Calculated properties

Mg3Ag2P2S in P4/mmm, no. 123 | PET-OMAD-S (machine-learned potential) | formation energy per atom -0.52 eV/atom
ScIn3N4 in P-43m, no. 215 | PBE+D2 (remark: doubtful) | one-third of the trace of the high-frequency dielectric tensor 7.273 | long-wavelength index of refraction (isotropic average) 2.697
K2NaFeF6 in Fm-3m | PBE+U | magnetic moment per atom 0.50 Bohr magnetons per atom
InGaNSb in Pmn21, no. 31 | PBE+D3 (remark: doubtful: it includes the strain energy of another functional's geometry) | formation energy per atom -0.08 eV/atom
rutile GeO2 in P42/mnm, -0.8% uniaxial strain along [100] | WC | me* 0.20 m0
ScGaO3 in Pnma | DFT (PBEsol) | structural energy difference relative to the C2/m form -29.34 meV/atom
MgGa2GeN4 in I-4, no. 82 | DFT (PBEsol) | V/N 11.5 Å3/atom
Cd5Hg3S7Se in R3m, no. 160, +1.5% uniaxial strain along [0001] | DFT (PBE) | lattice parameter a 4.218 Å | c-axis lattice parameter 84.30 Å | mass per unit volume 5.627 g/cm^3 | average nearest-neighbor distance 2.593 Å | shortest S–neighbor distance in the first coordination shell 2.583 Å | maximum distance from S to its first-shell neighbors 2.610 Å
WRuO4 in Cmmm, +1% biaxial strain in the (010) plane | DFT (PBE) | V/N 11.3 Å3/atom
Pb2HfGeN4 in Cm, no. 8, +3% uniaxial strain along [100] | MACE-MPA-0 (machine-learned potential) | V/N 17.2 Å3/atom
Ca3BiTaO7 in I4mm, at 2 GPa | PBE+D3(BJ) | relative change in volume ΔV/V0 -4.220 %
Pb2ZnH6 in I4/mmm, no. 139 | WC | N(EF) 0.138 states/eV per atom